First-principles data

- the reaction BH3* → BH2* + H* on Ru(0001) precovered with 1.3 hfac per nm², 1.59 nm² cell, hfac: hexafluoroacetylacetonate: harmonic transition-state theory on r²SCAN+rVV10//rev-vdW-DF2 (remark: the same calculation in rev-vdW-DF2 missed its lab check on clean surfaces' barriers; any barrier to entering the layer is left out) log10(reaction probability per collision from the gas) at 300 °C, site blocking by the layer ignored 0.0
- Si3H8* → SiH3SiH2* + SiH3* on C54-TiSi2(111) (Si-terminated) with 4.4 CH3CH(CH3)O/nm² preadsorbed, supercell area of 1.36 nm²: harmonic transition-state theory on optB88-vdW//rev-vdW-DF2 (remark: the same calculation in rev-vdW-DF2 missed its lab check on clean surfaces' barriers; the layer has a lower arrangement that the search missed; the saddle has no imaginary mode on a rigid slab; the surface itself rearranges; counts from the reactant's rearranged layer; the top may be too high, as its layer is in a higher form than the reactant's; the search may have missed a lower arrangement of the layer) log10(reaction probability per collision from the gas) at 300 °C, site blocking by the layer ignored -26.2
- reaction MoH2Cp2* → MoHCp2* + H* on Mo(110): harmonic transition-state theory on r²SCAN+rVV10//rev-vdW-DF2 (remark: the same calculation in rev-vdW-DF2 missed its lab check on barriers; it probably has a faster way to split) log10 of the reaction probability per incident gas molecule at 300 °C 0.0
- *RuH2(PF3)4 decomposition to *RuH2(PF3)3 + *PF3 over the Al-terminated (100) facet of RuAl already covered by 13.6 H adatoms per nm², supercell area of 1.61 nm²: harmonic transition-state theory on optB88-vdW//rev-vdW-DF2 (remark: the same calculation in rev-vdW-DF2 missed its lab check on clean surfaces' barriers; any barrier to entering the layer is left out; only an estimate, as no saddle converged; may be too fast, as any rise to the separated fragments isn't counted) log10(reaction probability per collision from the gas) at 300 °C, site blocking by the layer ignored 0.0
- NH3* decomposition to NH2* + H* over Ir(211) in the presence of coadsorbed ethylcyclopentadienyl (EtCp) at 1.6 nm⁻², supercell area of 1.82 nm²: harmonic transition-state theory on r²SCAN+rVV10//rev-vdW-DF2 (remark: the same calculation in rev-vdW-DF2 missed its lab check on clean surfaces' barriers; any barrier to entering the layer is left out) log10(reaction probability per collision from the gas) at 300 °C, site blocking by the layer ignored 0.0
- reaction Al(C2H5)3* → Al(C2H5)2* + C2H5* on Al/Ni-terminated NiAl(110) precovered with 3.0 (EtCp) per nm², supercell area of 1.64 nm²: harmonic transition-state theory on rev-vdW-DF2 (remark: this method missed its lab check on clean surfaces' barriers; may be too fast, as any rise to the separated fragments isn't counted) log10(reaction probability per collision from the gas) at 300 °C, site blocking by the layer ignored -12.1
- *CoH(PF3)4 → *CoH(PF3)3 + *PF3 on CoSi(100) (Co/Si-terminated, Si precoverage 14.1 nm⁻²), supercell area of 1.56 nm²: harmonic transition-state theory on RPBE//rev-vdW-DF2 (remark: may be too fast, as any rise to the separated fragments isn't counted) log10 of the reaction probability per incident gas molecule at 300 °C -25.1
- reaction TiCpCl3* → TiCpCl2* + Cl* on Al-terminated Al3Ti(110) precovered with 2.9 CH3CH(CH2)CH3 per nm², supercell area of 1.4 nm²: harmonic transition-state theory on optB88-vdW//rev-vdW-DF2 (remark: the same calculation in rev-vdW-DF2 missed its lab check on clean surfaces' barriers; the layer rearranges into a higher form than its reference, and a lower one may exist; the search may have missed a lower arrangement of the layer; any barrier to entering the layer is left out; may be too fast, as any rise to the separated fragments isn't counted) log10(reaction probability per collision from the gas) at 300 °C, site blocking by the layer ignored -0.6
- the reaction WCl6* → WCl5* + Cl* on Si-terminated tetragonal WSi2(112) precovered with 18.5 W per nm², 1.24 nm² cell: harmonic transition-state theory on optB88-vdW//rev-vdW-DF2 (remark: the same calculation in rev-vdW-DF2 missed its lab check on clean surfaces' barriers; the layer is metastable; only an estimate, as no saddle converged) log10 of the reaction probability per incident gas molecule at 300 °C 0.0
- the reaction RhCl(CO)2* → Rh(CO)2* + Cl* on Rh(211) precovered with 7.5 CO per nm², 1.07 nm² cell: harmonic transition-state theory on RPBE//rev-vdW-DF2 (remark: any barrier to entering the layer is left out; may be too fast, as any rise to the separated fragments isn't counted) log10(reaction probability per collision from the gas) at 300 °C, site blocking by the layer ignored -6.0
- reaction Cu(hfac)(cod)* → Cu(cyclo[CH2CH2CHCHCH2CHCHCH])(hfac)* + H* on Al-terminated θ-CuAl2(001) precovered with 13.7 H per nm², 1.83 nm² cell, cod: 1,5-cyclooctadiene, hfac: hexafluoroacetylacetonate: harmonic transition-state theory on r²SCAN+rVV10//rev-vdW-DF2 (remark: the same calculation in rev-vdW-DF2 missed its lab check on clean surfaces' barriers; the surface itself rearranges; the layer rearranges into a higher form than its reference, and a lower one may exist; may include a further rebuilding of the surface; any barrier to entering the layer is left out; may be too fast, as any rise to the separated fragments isn't counted) log10(reaction probability per collision from the gas) at 300 °C, site blocking by the layer ignored 0.0
- *Rh(CH2CHCH2)(CO)2 → *Rh(CO)2 + *CH2CHCH2 on RhAl(110) (Al/Rh-terminated, Rh precoverage 15.8 nm⁻²), supercell area of 1.01 nm²: harmonic transition-state theory on optB88-vdW//rev-vdW-DF2 (remark: the same calculation in rev-vdW-DF2 missed its lab check on clean surfaces' barriers; the saddle is mainly another motion than the bond's breaking; may be too fast, as any rise to the separated fragments isn't counted) log10 of the reaction probability per incident gas molecule at 300 °C 0.0
- SiCl4* → SiCl3* + Cl* on F-precovered, Si-terminated tetragonal MoSi2(112) (14.5 F/nm²), supercell area of 1.24 nm²: harmonic transition-state theory on optB88-vdW//rev-vdW-DF2 (remark: the same calculation in rev-vdW-DF2 missed its lab check on clean surfaces' barriers; the layer has a lower arrangement that the search missed; the saddle has no imaginary mode on a rigid slab; the surface itself rearranges; may include a further rebuilding of the surface; the saddle is mainly another motion than the bond's breaking; may be too fast, as any rise to the separated fragments isn't counted) log10(reaction probability per collision from the gas) at 300 °C, site blocking by the layer ignored -26.5
- the reaction Ni(iPr-dad)2* → Ni(iPr-dad)* + iPr-dad* on Ni/Si-terminated NiSi(111) precovered with 3.9 I per nm², 1.54 nm² cell, iPr-dad: 1,4-diisopropyl-1,4-diazabutadiene: harmonic transition-state theory on RPBE//rev-vdW-DF2 (remark: a lower path may have been missed; any barrier to entering the layer is left out; may be too fast, as any rise to the separated fragments isn't counted) log10(reaction probability per collision from the gas) at 300 °C, site blocking by the layer ignored -22.6
- reaction MoI4* → MoI3* + I* on Si-terminated Mo3Si(110) precovered with 7.4 CH3 per nm², supercell area of 1.35 nm²: harmonic transition-state theory on rev-vdW-DF2 (remark: this method missed its lab check on clean surfaces' barriers; the layer has a lower arrangement that the search missed; the layer rearranges into a higher form than its reference, and a lower one may exist; any barrier to entering the layer is left out; only an estimate, as no saddle converged; may be too fast, as any rise to the separated fragments isn't counted) log10(reaction probability per collision from the gas) at 300 °C, site blocking by the layer ignored -7.1
- reaction PtF6* → PtF5* + F* on Si-terminated PtSi(011) (axes b < a < c) precovered with 5.1 F per nm², supercell area of 1.58 nm²: harmonic transition-state theory on r²SCAN+rVV10//rev-vdW-DF2 (remark: the same calculation in rev-vdW-DF2 missed its lab check on clean surfaces' barriers; the barrier may be too high, as the path starts above the reactants' lowest state; the surface itself rearranges; the layer rearranges into a higher form than its reference, and a lower one may exist; a lower path, on which other bonds change too, may exist; any barrier to entering the layer is left out; may be too fast, as any rise to the separated fragments isn't counted; further bonds break past the saddle) log10(reaction probability per collision from the gas) at 300 °C, site blocking by the layer ignored 0.0